monoclinic MnPa2SeS4 (space group C2/m) was studied in DFT (r2SCAN), where its average Bader charge of Mn equals 1.27 e, its average Bader charge of Pa equals 2.16 e, its average Bader charge of Se equals -1.01 e and its average Bader charge of S equals -1.15 e.
trigonal BiGaV2O8 (space group P-3m1) was studied in DFT (r2SCAN), where its average Bader charge of Bi equals 2.10 e, its average Bader charge of Ga equals 2.09 e, its average Bader charge of V equals 2.27 e and its average Bader charge of O equals -1.09 e.
monoclinic SrAlTcO5 (space group C2/c) was studied in DFT (r2SCAN), where its average Bader charge of Sr equals 1.65 e, its average Bader charge of Al equals 2.56 e, its average Bader charge of Tc equals 2.42 e and its average Bader charge of O equals -1.33 e.
Within DFT (r2SCAN), tetragonal La2Rh4CuSn3 (space group P-4m2) is found to have an average Bader charge of La of 1.61 e, an average Bader charge of Rh of -0.94 e, an average Bader charge of Cu of -0.07 e and an average Bader charge of Sn of 0.20 e.
tetragonal LaNi2GaGe (space group P4/nmm) was studied in DFT (r2SCAN), where its average Bader charge of La equals 1.53 e, its average Bader charge of Ni equals -0.49 e, its average Bader charge of Ga equals -0.09 e and its average Bader charge of Ge equals -0.45 e.
triclinic C12H15ClN4O8 (space group P-1) was studied in r2SCAN+rVV10, where its average Bader charge of C equals 0.32 e, its average Bader charge of H equals 0.12 e, its average Bader charge of O equals -0.67 e, its average Bader charge of N equals -0.02 e and its average Bader charge of Cl equals -0.30 e.
monoclinic Sn6PTe3S2 (space group C2/m) was studied in r2SCAN+rVV10, where its average Bader charge of Sn equals 0.83 e, its average Bader charge of P equals -0.99 e, its average Bader charge of Te equals -0.66 e and its average Bader charge of S equals -1.00 e.
SrRhGa3 (space group I4mm) was studied in DFT (r2SCAN), where its average Bader charge of Sr equals 1.38 e, its average Bader charge of Rh equals -1.10 e and its average Bader charge of Ga equals -0.09 e.